Calculated properties

We ran r2SCAN+D3(BJ)-ATM on a (1 1 0)-oriented tetragonal Ge1 S4 Sc5 surface (space group #87) (11.7 Å thin film) and found that its mean density of states in a window of roughly ±0.2 eV centred on E_F is 0.493 states/eV per atom.